DFT results

ωB97M-V//r2SCAN+rVV10 run on β-ZrF4(-111), reaction ZrH3* + F* + H2(g) → ZrH4* + HF(g) at a top Zr atom (originally bonded to 6 F), 1.80 nm² cell (remark: not checked against measurements) finished: reaction energy of the ligand's uptake = 1.46 eV
HSE06-D3(BJ)//r2SCAN+rVV10 run on α-AlF3(01-12) with one added AlF3 unit, reaction Al* + F* + CH3COOH(g) → Al(CH3COO)* + HF(g) at the added Al atom (originally bonded to 5 F), 1.92 nm² cell (remark: not checked against measurements; a state may be metastable) finished: reaction energy of the ligand's uptake = -0.50 eV
rev-vdW-DF2//r2SCAN+rVV10 run on (110) CoF₂, reaction Co(hfac)* + F* + Hhfac(g) → Co(hfac)2* + HF(g) at a top Co atom (originally bonded to 5 F), in-plane supercell area: 1.25 nm2 (remark: not checked against measurements; its electronic state is in doubt) finished: reaction energy of the ligand's uptake = 0.19 eV
HSE06-D3(BJ)//r2SCAN+rVV10 run on clean CoO(100), reaction Co(CF3COO)* + CF3COOH(g) → Co(CF3COO)2* + H* (on O) at a top Co atom (originally bonded to 5 O), in-plane supercell area: 1.42 nm2 (remark: not checked against measurements; includes a rearrangement of the surface) finished: reaction energy of the ligand's uptake = -1.09 eV
r2SCAN+rVV10 run on W(110) (one adatom), reaction W(CO)2* + CO(g) → W(CO)3* at the added W atom (originally bonded to 4 W), in-plane supercell area: 1.77 nm2 (remark: not checked against measurements; a state may be metastable) finished: reaction energy of the ligand's uptake = -2.44 eV
HSE06-D3(BJ)//r2SCAN+rVV10 run on (001) SnF₄, reaction Sn(Me2amd)2* + F* + H(Me2amd)(g) → Sn(Me2amd)3* + HF(g) (Me2amd = N,N'-dimethylacetamidinate) at a top Sn atom (originally bonded to 6 F), in-plane supercell area: 1.65 nm2 (remark: not checked against measurements; a state may be metastable) finished: reaction energy of the ligand's uptake = 0.27 eV
ωB97M-V//r2SCAN+rVV10 run on fluorinated (1̄11) facet of m-HfO₂ carrying 18.3 F per square nanometre, reaction Hf* + F* + SiH4(g) → HfH* + SiH3F(g) at a top Hf atom (originally bonded to 6 F; already out on the surface, 6.3 Å from its lattice site), rebuilt surface structure, A_cell = 1.31 nm² (remark: not checked against measurements; the surface has many rebuilt forms, and lower ones may exist; the surface is metastable, as it has a lower form) finished: reaction energy of the ligand's uptake = 1.20 eV
rev-vdW-DF2//r2SCAN+rVV10 run on (100) HfF₄, reaction Hf* + F* + H2O(g) → Hf(OH)* + HF(g) at a top Hf atom (originally bonded to 6 F), in-plane supercell area: 1.52 nm2 (remark: not checked against measurements) finished: reaction energy of the ligand's uptake = 0.18 eV
HSE06-D3(BJ)//r2SCAN+rVV10 run on fluorinated α-Al2O3(0001), with 10.2 F per nm², reaction Al(SCH3)* + F* + CH3SH(g) → Al(SCH3)2* + HF(g) at a top Al atom (originally bonded to 3 F and 3 O), in a rebuilt form of the surface, 1.37 nm² cell (remark: not checked against measurements; the surface has many rebuilt forms, and lower ones may exist) finished: reaction energy of the ligand's uptake = 0.31 eV
r2SCAN+rVV10 run on hexacoordinate site on the (011̄2) face of GaF₃, reaction Ga* + F* + Ga(NMe2)3(g) → Ga(NMe2)* + GaF(NMe2)2(g) at a top Ga atom (originally bonded to 6 F), in-plane supercell area: 2.01 nm2 (remark: not checked against measurements; a state may be metastable) finished: reaction energy of the ligand's uptake = -0.54 eV
rev-vdW-DF2//r2SCAN+rVV10 run on clean (0001)-oriented surface of La₂O₃ in the hexagonal phase, reaction La(tfac)2* + Htfac(g) → La(tfac)3* + H* (on O) (tfac = trifluoroacetylacetonate) at a top La atom (originally bonded to 6 O), in-plane supercell area: 1.20 nm2 (remark: not checked against measurements; crowded by its periodic images) finished: reaction energy of the ligand's uptake = -1.64 eV
ωB97M-V//r2SCAN+rVV10 run on InF3(01-12), reaction In(NMe3)* + NMe3(g) → In(NMe3)2* at a top In atom (originally bonded to 6 F), 1.17 nm² cell (remark: not checked against measurements; a state may be metastable) finished: reaction energy of the ligand's uptake = 0.20 eV